First-principles data

With DFT (PBEsol), we obtain for MnKSe<sub>2</sub> [I-4m2] a formation energy per atom of -0.62 eV/atom.

Calculations on Ta5NbC2N4 [Amm2] with DFT (PBEsol) yield an intrinsic resistivity at 300 K of 25.6 μΩ·cm.

With r2SCAN meta-GGA, we obtain for Zn<sub>4</sub>S<sub>3</sub>Se [Pmm2] a formation energy per atom of -0.95 eV/atom.

Calculations on Ti2VNi [P4/mmm] with DFT (PBEsol) yield a lowest optical phonon frequency at Γ (imaginary shown as negative) of 168.8 cm-1.

With HSE06 hybrid DFT, we obtain for Ag<sub>2</sub>Cu<sub>3</sub>Ir [P-3m1] a c<sub>33</sub> of 211.1 GPa, a c<sub>44</sub> of 37.59 GPa, a Poisson's ratio (Hill) of 0.335, a speed of sound (longitudinal, polycrystalline) of 4.252 km/s, a polycrystalline transverse sound velocity of 2.118 km/s and a θ<sub>D</sub> from elastic constants of 291.8 K.

Calculations on SnPbNa<sub>2</sub>Cl<sub>6</sub> [R3] (-3% uniaxial strain along [0001]) with PBE0 yield a calculated smallest direct gap of 5.163 eV.

Calculations on Ge<sub>5</sub>S<sub>4</sub>Te [I-4m2] with r2SCAN meta-GGA (remark: without LO-TO splitting) yield an ω<sub>max</sub>(Γ) of 197 cm-1.

Calculations on MgCuAgSiSe4 [I-4] with DFT (PBEsol) yield a maximum phonon frequency at Γ (simulation cell) of 398.2 cm-1, an alloy formation enthalpy from the I-42m parent compounds MgCu<sub>2</sub>SiSe<sub>4</sub> and MgAg<sub>2</sub>SiSe<sub>4</sub> of 1.251 meV per atom, a hole effective mass (harmonic mean over directions) of 0.281 mₑ, a modulus of rigidity (Hill average) of 19.04 GPa, an E<sub>VRH</sub> of 51.83 GPa and a Poisson's ratio (Hill) of 0.361.

With HSE06 hybrid DFT, we obtain for AgMgCsS<sub>2</sub> [Cmme] (+1.5% biaxial strain in the (010) plane) a lattice parameter a of 6.383 Å, a lattice constant b of 14.25 Å, a length of lattice vector c of 6.357 Å, a crystal density of 3.783 g/cm^3, a mean NN distance of 2.645 Å and a shortest S–neighbor distance in the first coordination shell of 2.380 Å.

Calculations on Zn2GeSiP4 [I-42m] with PET-OMat-S (machine-learned potential) yield a c<sub>44</sub> of 71.33 GPa, a Poisson's ratio (Hill) of 0.217, a speed of sound (longitudinal, polycrystalline) of 6.343 km/s, a polycrystalline transverse sound velocity of 3.812 km/s and a θ<sub>D</sub> from elastic constants of 463.4 K.

Calculations on InZr<sub>2</sub> [P6<sub>3</sub>/mmc] with MACE-MPA-0 (machine-learned potential) (remark: without LO-TO splitting) yield an ω<sub>max</sub>(Γ) of 178 cm-1.

Calculations on Zn<sub>3</sub>Hg<sub>4</sub>CdS<sub>8</sub> [R3m] with r2SCAN meta-GGA yield a crystal density of 6.066 g/cm^3, a mean NN distance of 2.433 Å, a lattice parameter a of 4.020 Å, a length of lattice vector c of 80.25 Å and a ⟨d⟩ from the S site to its 4 NNs of 2.481 Å.

With DFT-LDA, we obtain for GaV<sub>2</sub>C [P6<sub>3</sub>/mmc] (+1.2% uniaxial strain along [11-20]) a density of states N(E) averaged over approximately E<sub>F</sub> ± 0.2 eV of 0.549 states/eV per atom, an energy relative to the unstrained structure of 1.549 meV per atom and a uniaxial stress (tension positive) of 3.691 GPa.

Calculations on MoYGe [P4/nmm] with r2SCAN meta-GGA (remark: doubtful) yield a density of states N(E) averaged over approximately E<sub>F</sub> ± 0.2 eV of 0.581 states/eV per atom.

Calculations on HfSn2Se6 [R-3] (at 2 GPa) with rVV10 yield a V/N of 25.6 Å³ per atom.

With GFN1-xTB (tight binding), we obtain for Al<sub>4</sub>In<sub>2</sub>P<sub>3</sub>As<sub>3</sub> [P3m1] a c<sub>44</sub> of 16.69 GPa, a Poisson's ratio (Hill) of 0.347, an empirically estimated Vickers hardness of 3.394 GPa, a speed of sound (longitudinal, polycrystalline) of 4.945 km/s, a polycrystalline transverse sound velocity of 2.393 km/s and a θ<sub>D</sub> from elastic constants of 281.2 K.